Simulation summary

With r2SCAN, we obtain for LaTaFeSn2 [Cmmm, #65] (periodic 2/2 multilayer) a magnetic moment of 0.57 μB per atom. Calculations on Fe2MnPt2Ni [P4mm, #99] with PBEsol (remark: not the ground state) yield a magnetic moment of 1.76 μB per atom. Calculations on Ti2W4MnCo [P21/m, #11] (periodic 2/2 multilayer) with PBEsol yield a magnetic moment of 0.13 μB per atom. Calculations on Mn2Fe4SnSi [P4/mmm] (1 + 1 superlattice) with LDA yield a magnetic moment of 0.76 μB per atom. Calculations on V3Cr3Au2 [R32, #155] (periodic 1/1 multilayer) with OFR2 (remark: doubtful) yield a magnetic moment of 0.22 μB per atom. Calculations on KRbEu2O4 [P2/m, #10] (periodic 1/1 multilayer) with HSE06 yield a magnetic moment of 1.50 μB per atom. Calculations on FeCoPt6 [Fm-3m, #225] (periodic 1/1 multilayer) with MVS yield a magnetic moment of 1.09 μB per atom. Calculations on V2FeRu [Pmmm, #47] (periodic 3/3 multilayer) with TM yield a magnetic moment of 0.32 μB per atom.